Computed values

At the rev-vdW-DF2 level, the band of the antisymmetric Si-O stretch of OH bonded to Si (one mode per cell) at the reacting site after the step Si-O-H* + HfCl4 → Si-O-HfCl3* + HCl (earlier: SiCl4 binds at O-H and loses Cl as HCl, then H2O replaces the grafted group's Cl with OH, releasing HCl (three times)) on α-cristobalite SiO2(101) with 4.9 single silanols per nm² (1.6 nm² cell) (remark: the product may have lower forms) shows a mean length of the stretching bonds of 1.633 Å.